Simulation summary

hydroxylated α-cristobalite SiO2(101) (single silanols, 4.9 OH/nm²), reaction O-H* + O-SiH2(NEt2)* → (O)2SiH2* + HNEt2 (later ligand exchange; following O-H* + SiH2(NEt2)2 → O-SiH2(NEt2)* + HNEt2; the grafted Si is bonded to one O of the surface), calculated in a cell of 1.63 square nanometers by HSE06-D3(BJ)//r2SCAN+rVV10 with a ωB97M-V cluster correction (remark: r2SCAN+rVV10 missed its lab check on barriers) => reaction barrier 0.60 eV, Ea,rev from an intermediate 0.92 eV